We ran r²SCAN on Cu at the Σ5 (001) twist grain boundary in fcc Al (1.25 solute atoms per nm²) (remark: this method missed its lab check) and found that its segregation energy from its most stable site in bulk Al (negative if bound) (most stable site) is -0.28 eV.